Computed values

NbS8TaW2, atomically thin sheet | r2SCAN | density of states within about 0.4 eV of the Fermi level 0.377 states/eV per atom | energy of mixing from NbWS4 and TaWS4 as such sheets -0.410 meV/atom
AgIn2Na3 in Fd-3m, Zn(Ag), 1 in 4 | PBEsol | density of states within about 0.4 eV of the Fermi level 0.347 states/eV per atom
MoN2Ta in Pmm2, O(N) (next to 2 Mo and 4 Ta), 6.25% O | PBE | density of states within about 0.4 eV of the Fermi level 0.427 states/eV per atom
AgGaO6Sn2 in R3, Ga(Ag)^{0}, 40-atom cell | r2SCAN (remark: doubtful: the average over energy may be far from the value at the Fermi level itself, and can even change the other way) | density of states within about 0.4 eV of the Fermi level 0.062 states/eV per atom
CoNiSi4 in R-3m | AM05 | density of states within about 0.4 eV of the Fermi level 0.184 states/eV per atom
HfSi4Ti in F222 | PBE | density of states within about 0.4 eV of the Fermi level 0.351 states/eV per atom
BiCu in P6_3/mmc, Mg(Bi), 1 in 16 | PBEsol (remark: doubtful: the average over energy may be far from the value at the Fermi level itself, and can even change the other way) | density of states within about 0.4 eV of the Fermi level 0.385 states/eV per atom
CHf3N3Zr in R3m, Se(C), 1 in 4 | PBE | density of states within about 0.4 eV of the Fermi level 0.280 states/eV per atom
AuSb2 (gold diantimonide) in Pa-3 | optB88-vdW | density of states within about 0.4 eV of the Fermi level 0.426 states/eV per atom
CGeSiSn in Pm, B(C) (next to 3 Si and 1 Sn), 8.33% B | revTPSS | density of states within about 0.4 eV of the Fermi level 0.084 states/eV per atom
Nb4NiSi in P4/mcc, Cu(Ni), 1 in 4 | PBEsol | density of states within about 0.4 eV of the Fermi level 0.871 states/eV per atom
C2SiW in P3m1, P(C) (next to 3 Si and 1 W), 25% P | r2SCAN+rVV10 | density of states within about 0.4 eV of the Fermi level 0.417 states/eV per atom
AsPSiZn in R3m, As(P)^{0}, 28-atom cell | LDA | density of states within about 0.4 eV of the Fermi level 0.099 states/eV per atom
HfN2Ta in P-6m2 | r2SCAN | density of states within about 0.4 eV of the Fermi level 0.334 states/eV per atom
CGe3Si6Sn2 in Cm | PBE (remark: doubtful) | density of states within about 0.4 eV of the Fermi level 0.131 states/eV per atom
ZrTi2Ga4 in I4/mmm, neutral Ti vacancy, 28-atom cell | PBEsol | density of states within about 0.4 eV of the Fermi level 0.682 states/eV per atom
CoNi2Si6 in P-3m1, V(Si)^{0} (next to 1 Co and 3 Ni), 36-atom cell | PBEsol | density of states within about 0.4 eV of the Fermi level 0.252 states/eV per atom
PtCo2Ni in P3m1, Fe substituting for Pt, 25% Fe | SCAN | density of states within about 0.4 eV of the Fermi level 0.708 states/eV per atom | spin polarisation near the Fermi level -59.50 % | net spin moment of the cell 21.45 μB | largest spin moment on one atom 3.086 μB
FeN in I-4m2, under +2.4% of biaxial strain in the (001) plane | LDA | density of states within about 0.4 eV of the Fermi level 0.677 states/eV per atom
C15 Fe2Y, Zr(Y), 1 in 8 | PBE | density of states within about 0.4 eV of the Fermi level 0.927 states/eV per atom | spin polarisation near the Fermi level -21.06 % | net spin moment of the cell 25.5 μB | largest spin moment on one atom 1.950 μB
Al2C2Nb3Ti in P3m1, V(Al)^{0} (next to 6 Al and 6 Nb), 32-atom cell | PBE | density of states within about 0.4 eV of the Fermi level 0.452 states/eV per atom
CGeSi2 in R3m, As(C) (site 2 of 2), 1 in 8 | PBEsol | density of states within about 0.4 eV of the Fermi level 0.161 states/eV per atom
S3SeTaW in P3m1 | r2SCAN+rVV10 | density of states within about 0.4 eV of the Fermi level 0.339 states/eV per atom
C2Mo3P in R32, V(C)^{0}, 24-atom cell | PBEsol | density of states within about 0.4 eV of the Fermi level 0.467 states/eV per atom
In5P3Bi2 in I-4m2, Si substituting for In (site 3 of 3), 20% Si | rVV10 | density of states within about 0.4 eV of the Fermi level 0.145 states/eV per atom
Co2Si2TiV in P2_1/m | PBEsol | density of states within about 0.4 eV of the Fermi level 0.802 states/eV per atom
N4VZr3 in P4/mmm, Mo(V), 1 in 4 | PBE | density of states within about 0.4 eV of the Fermi level 0.364 states/eV per atom | spin polarisation near the Fermi level 13.90 % | largest spin moment on one atom 1.931 μB
RhTaTe4 in Pmn2_1 | PBE+D3(BJ) | density of states within about 0.4 eV of the Fermi level 0.293 states/eV per atom
MnS (manganese sulfide) in Fm-3m, Cr(Mn), 12.5% Cr | PBEsol (remark: not the ground state) | density of states within about 0.4 eV of the Fermi level 0.607 states/eV per atom | spin polarisation near the Fermi level -19.65 % | net spin moment of the cell 32.35 μB | largest spin moment on one atom 3.897 μB
Al3Pd2Pt2Zn in Fmm2 | LDA | density of states within about 0.4 eV of the Fermi level 0.363 states/eV per atom
Ga4AlN3P2 in R3m | PBE+D3 | density of states within about 0.4 eV of the Fermi level 0.053 states/eV per atom
LiO2Ti in I4_1/amd | PBE | density of states within about 0.4 eV of the Fermi level 0.321 states/eV per atom